| Crystal | Space group | System | Method | Remark | Result |
|---|---|---|---|---|---|
| Sc$_2$CuSi | I4$_1$md | - | the RPA on formation and cohesion (on r²SCAN's orbitals) | - | energy of formation from the elements within the RPA -0.55 eV atom⁻¹; RPA atomization energy per atom 4.44 eV atom⁻¹ |
| CaFeMoSb$_2$(PO$_4$)$_6$ | R3 | (10$\bar{1}$4) surface | r²SCAN+U | may be polar | surface formation energy 0.79 J/m2 |